DFT results

Within LAK on r²SCAN geometries, a Ga atom (bonded to 4 O; 3.55 Å from the defect) at an O vacancy holding one H (charge +1; as H on metal; the missing O was bonded to 2 In, 1 Ga and 1 Zn; nearest metals In at 2.0 Å, Zn at 2.1 Å, Ga at 2.2 Å, In at 2.8 Å and Zn at 3.2 Å) in glassy InGaZnO4 (remark: such values missed their lab check; a learned potential made the glass; the sign means little, as η is near 1) is found to have a ⁷¹Ga quadrupole coupling C_Q (eQV_zz/h) of 24.9 MHz. Within HSE06 on r²SCAN geometries, a Ga atom (bonded to 4 O; 3.81 Å from the defect) at interstitial H (charge -1; as a hydroxyl; nearest metals Zn at 2.5 Å, Zn at 2.5 Å, Zn at 2.6 Å, Zn at 2.6 Å and Zn at 3.1 Å) in amorphous Ga-Zn oxide (Ga:Zn = 1:5) (remark: such values missed their lab check; a learned potential made the glass; metals trap two of the electrons, and in HSE06 such forms are almost never as stable as charge +1; includes a lasting rearrangement of the glass) is found to have a ⁷¹Ga quadrupole coupling C_Q (eQV_zz/h) of 13.4 MHz.